Calculated properties

crystal & case & theory & remark & result \\
\hline
a free-standing (001) film of 6 cation layers cut from polar orthorhombic (Pca21) HfO2 & polar axis c, 1×2 cell, with 2 × (OH⁻ added on the positive face and H⁺ added on the negative face), doped with 1 Ti for Hf per 52 Å² cell, dopants in the outermost cation layer at the polarization's negative face & r2SCAN+rVV10 & not checked against measurements & energy of solution of rutile TiO$_{2}$ with formation of monoclinic HfO$_{2}$ -0.401 eV per Ti \\
isolated slab with 6 metal-atom layers built from bulk P21/c ZrO$_{2}$ in the ($\bar{1}$11) orientation & bare, doped with 1 Ti for Zr per 44 Å² cell, dopants in the outermost cation layer & r2SCAN on r2SCAN+rVV10 geometries & not checked against measurements & energy of solution of rutile TiO$_{2}$ with formation of monoclinic ZrO$_{2}$ 0.215 eV per Ti; doping-induced change in the vacuum level difference (dopant-side surface minus opposite surface) 0.21 eV \\
isolated slab with 6 metal-atom layers built from bulk P42/nmc Hf$_{0.5}$Zr$_{0.5}$O$_{2}$ in the (101) orientation & indexed on a 3.6 × 3.6 × 5.2 Å cell, Hf and Zr in alternate planes, bare, doped with 1 Ti for Hf per 45 Å² cell, dopants in the second cation layer & one-shot HSE06 on r2SCAN+rVV10 orbitals and geometries & not checked against measurements & energy of solution of rutile TiO$_{2}$ with formation of monoclinic HfO$_{2}$ 0.075 eV per Ti \\